We ran r2SCAN+rVV10 on MoO2Cl2 adsorbed on a full inhibitor layer of acetylacetone (enol) (bound by Hacac → C5H7O2* + ½ H2; 2.7 per nm²), less one molecule per cell, on bare Cu(111) surface (1.48 nm² periodic slab model) and found that its closest approach of the molecule's O to any surface Cu atom is 2.03 Å, its closest approach of the molecule's Cl to any surface Cu atom is 2.35 Å, its closest approach of the molecule's Mo to any surface Cu atom is 2.59 Å, its h(Mo) of the precursor above the uppermost heavy atom of the unperturbed layer is -1.2 Å and its Bader net charge of the adsorbate is -0.99 e.